DFT results

At the PBEsol+D3(BJ) level, the (100) Ga3PAs2 surface in No. 31 (4.0 Å thick film) shows a VBM depth below vacuum of 5.26 eV.